Computed values

As vacancy near the Al₂O₃/Ga-terminated GaAs(001) interface, IF 1, upper cation-terminated (001) GaAs face against Al₂O₃, depth 7.6 Å in GaAs, NN: 4 Ga; HSE06 (remark: one site in one model; a metastable level; this method missed its lab check); ET,vert(+1→0) − EV(GaAs) 1.19 eV; Franck-Condon shift in the final state of the +1 → 0 charge transition 0.45 eV; ET,vert(0→+1) − EV(GaAs) 0.32 eV; Franck-Condon shift in the final state of the 0 → +1 charge transition 0.41 eV; 1D configuration coordinate offset ΔQ, charge states +1/0 6.2 amu^½ Å